Computed values

According to r2SCAN+rVV10 shifted to the HSE06 gap, monoclinic C$_5$H$_9$N$_5$S [P2$_1$/c, No. 14] has a photon energy hν at the 1 per micron onset of direct absorption of 4.51 eV, a calculated absorption threshold measured from the band-gap energy of 0.05 eV, a photon energy hν at the 10 per micron onset of direct absorption of 4.63 eV, a direct optical absorption coefficient α at λ = 589 nm of 0.00 per μm and an ideal solar conversion efficiency of a 0.5 micron thick PV cell without phonon-assisted absorption of 0.0 %.
According to r2SCAN+rVV10 shifted to the HSE06 gap, PdGeO4 [C2/m] has a photon energy hν at the 1 per micron onset of direct absorption of 3.49 eV, a calculated absorption threshold measured from the band-gap energy of 0.38 eV, a photon energy hν at the 10 per micron onset of direct absorption of 3.73 eV, a direct optical absorption coefficient α at λ = 589 nm of 0.00 per μm and an ideal solar conversion efficiency of a 0.5 micron thick PV cell without phonon-assisted absorption of 1.2 %.
At the r2SCAN shifted to the HSE06 gap level, LaB3O6 [C2/c] shows a photon energy hν at the 1 per micron onset of direct absorption of 7.43 eV, a calculated absorption threshold measured from the band-gap energy of 0.03 eV, a photon energy hν at the 10 per micron onset of direct absorption of 7.62 eV, a direct optical absorption coefficient α at λ = 589 nm of 0.00 per μm and an ideal solar conversion efficiency of a 0.5 micron thick PV cell without phonon-assisted absorption of 0.0 %.
According to r2SCAN+rVV10 shifted to the HSE06 gap, Na2AgPmBr6 [R3] (remark: 4f levels left out) has a photon energy hν at the 1 per micron onset of direct absorption of 4.65 eV, a calculated absorption threshold measured from the band-gap energy of 0.18 eV, a photon energy hν at the 10 per micron onset of direct absorption of 4.81 eV, a direct optical absorption coefficient α at λ = 589 nm of 0.00 per μm and an ideal solar conversion efficiency of a 0.5 micron thick PV cell without phonon-assisted absorption of 0.0 %.
According to r2SCAN+U shifted to the HSE06 gap, triclinic V$_4$O$_5$F$_7$ [P1, No. 1] has a photon energy hν at the 1 per micron onset of direct absorption of 2.99 eV, a calculated absorption threshold measured from the band-gap energy of 0.08 eV, a photon energy hν at the 10 per micron onset of direct absorption of 3.34 eV, a direct optical absorption coefficient α at λ = 589 nm of 0.00 per μm and an ideal solar conversion efficiency of a 0.5 micron thick PV cell without phonon-assisted absorption of 4.2 %.
At the r2SCAN+U shifted to the HSE06 gap level, tetragonal Rb$_2$KMn$_2$F$_7$ [I4/mmm, No. 139] shows a photon energy hν at the 1 per micron onset of direct absorption of 6.66 eV, a calculated absorption threshold measured from the band-gap energy of 1.64 eV, a photon energy hν at the 10 per micron onset of direct absorption of 7.70 eV, a direct optical absorption coefficient α at λ = 589 nm of 0.00 per μm and an ideal solar conversion efficiency of a 0.5 micron thick PV cell without phonon-assisted absorption of 0.0 %.
At the r2SCAN+rVV10 shifted to the HSE06 gap level, monoclinic C$_{16}$H$_{16}$I$_2$O$_{14}$Zn$_2$ [C2, No. 5] shows a photon energy hν at the 1 per micron onset of direct absorption of 4.27 eV, a calculated absorption threshold measured from the band-gap energy of 0.03 eV, a photon energy hν at the 10 per micron onset of direct absorption of 4.28 eV, a direct optical absorption coefficient α at λ = 589 nm of 0.00 per μm and an ideal solar conversion efficiency of a 0.5 micron thick PV cell without phonon-assisted absorption of 0.0 %.
At the r2SCAN shifted to the HSE06 gap level, trigonal Cs$_3$LaU$_2$O$_9$ [P-3m1, No. 164] shows a photon energy hν at the 1 per micron onset of direct absorption of 4.14 eV, a calculated absorption threshold measured from the band-gap energy of 0.52 eV, a photon energy hν at the 10 per micron onset of direct absorption of 4.42 eV, a direct optical absorption coefficient α at λ = 589 nm of 0.00 per μm and an ideal solar conversion efficiency of a 0.5 micron thick PV cell without phonon-assisted absorption of 0.1 %.
At the r2SCAN shifted to the HSE06 gap level, triclinic RbSbClF$_3$ [P-1, No. 2] shows a photon energy hν at the 1 per micron onset of direct absorption of 5.56 eV, a calculated absorption threshold measured from the band-gap energy of 0.30 eV, a photon energy hν at the 10 per micron onset of direct absorption of 5.63 eV, a direct optical absorption coefficient α at λ = 589 nm of 0.00 per μm and an ideal solar conversion efficiency of a 0.5 micron thick PV cell without phonon-assisted absorption of 0.0 %.
According to r2SCAN+rVV10 shifted to the HSE06 gap, orthorhombic CsLaHgS$_3$ [Cmcm, No. 63] has a photon energy hν at the 1 per micron onset of direct absorption of 3.01 eV, a calculated absorption threshold measured from the band-gap energy of 0.06 eV, a photon energy hν at the 10 per micron onset of direct absorption of 3.74 eV, a direct optical absorption coefficient α at λ = 589 nm of 0.00 per μm and an ideal solar conversion efficiency of a 0.5 micron thick PV cell without phonon-assisted absorption of 4.4 %.
At the r2SCAN+U shifted to the HSE06 gap level, tetragonal Sr$_2$CoGe$_2$O$_7$ [P-42$_1$m, No. 113] shows a photon energy hν at the 1 per micron onset of direct absorption of 4.46 eV, a calculated absorption threshold measured from the band-gap energy of 1.00 eV, a photon energy hν at the 10 per micron onset of direct absorption of 5.44 eV, a direct optical absorption coefficient α at λ = 589 nm of 0.00 per μm and an ideal solar conversion efficiency of a 0.5 micron thick PV cell without phonon-assisted absorption of 0.0 %.
At the r2SCAN shifted to the HSE06 gap level, NaB(OH)4 [P212121] shows a photon energy hν at the 1 per micron onset of direct absorption of 7.44 eV, a calculated absorption threshold measured from the band-gap energy of 0.23 eV, a photon energy hν at the 10 per micron onset of direct absorption of 8.26 eV, a direct optical absorption coefficient α at λ = 589 nm of 0.00 per μm and an ideal solar conversion efficiency of a 0.5 micron thick PV cell without phonon-assisted absorption of 0.0 %.